Calculated properties

An O atom (neighbours Ga at 1.80 Å (which has 4 O), Ga at 1.94 Å (4 O), In at 2.11 Å (5 O)) in melt-quenched amorphous InGaZnO4 (quench rate 270 K/ps) (quenched configuration 6, free of defects, after an energy-lowering rearrangement, broadening width 1 eV, measured ZnO peak used as the energy calibration standard) was studied in r2SCAN with half a core hole (remark: not checked against measurements; a learned potential made the glass), where its O K-edge σ_abs at peak 1 of 3 equals 1.10 Mb, its O K-edge XANES peak height (absolute cross section, 2nd of 3 peaks) equals 1.04 Mb and its peak absorption cross section σ_peak at the oxygen K edge (3rd peak out of 3) equals 0.51 Mb.